Calculated properties

r2SCAN+SOC gives the VRuAg₂(101) surface (space group P4/nmm) (8.6 Å thin film) (remark: doubtful: it includes the strain energy of another functional's geometry) a surface energy of 1.87 J/m2.
Measurements on Nb (bcc, Im-3m) find a work function of 4.02 eV (single crystal, (001) face). PBEsol predicts that the Nb(001) surface (space group Cccm) (14.4 Å thin film) has a work function of 4.61 eV.
r2SCAN+rVV10 predicts that SnPbCd₂Br₄I₄ (space group P-1) has a mean distance from Sn to its 6 nearest neighbours of 3.058 Å.
LDA predicts that a substitutional Cd impurity at the Al site (CdAl) in Y₃AlC₃ (space group Pmma) (substitution level 1/4) (remark: doubtful: it includes the strain energy of another functional's geometry) has a substitution energy of 0.69 eV.
HSE06 gives a (110) film of Ti₄IrCu (~8 Å thick, outermost Cu replaced by Li) a net moment of 0.34 μB/atom.
HSE06 gives a substitutional Cl impurity at the S site (ClS) (6-fold site) in RaCrS₂ (space group P4/nmm) (substitution level 1/16) a net spin moment of the cell of 33 μB and a largest spin moment on one atom of 3.765 μB.
PET-OMat-S+D3(BJ) (machine-learned potential) predicts that HfZr₂S₅Te (space group P1) has a volume of 23.3 Å³/atom.
r2SCAN gives a substitutional Ga impurity at the Zn site (GaZn) in Y₂ZnAl (space group Fm-3m) (substitution level 1/8) a density of states within about 0.4 eV of the Fermi level of 0.544 states/eV per atom.
r2SCAN gives the Li₂Ba₂ThS₅(010) surface (space group C2/m) (8.4 Å thin film) a surface energy of 0.78 J/m2.
PBEsol gives CmO (space group Fm-3m) (remark: not the ground state) a volume of 14.6 Å³/atom.
HISS+SOC predicts that the SnPtO₄(110) surface (space group I4₁md) (4.6 Å thin film) has an ionization energy of 8.50 eV.
PBEsol predicts that Ag substituting for Sr in SrCuO2 (space group Cmcm) (1 in 8) has a density of states within about 0.4 eV of the Fermi level of 0.170 states/eV per atom.
r2SCAN predicts that a substitutional Li impurity at the Ag site (LiAg) in AgCu₆ (space group I4/mmm) (substitution level 1/5) has a density of states within about 0.4 eV of the Fermi level of 0.273 states/eV per atom.
LDA predicts that the neutral Mn vacancy (VMn) in Mn₂SCl₂ (space group C2/m) (supercell of 30 atoms) has a net spin moment of the cell of 3 μB and a largest spin moment on one atom of 4.617 μB.
EAM (force field) gives the (010) surface of TiCoAl4 (space group Amm2) (3.9 Å film) a surface energy of 1.21 J/m2.
HSEsol gives the ScInS₂(11-20) surface (space group P6₃/mmc) (5.5 Å thin film) an ionization energy of 4.69 eV.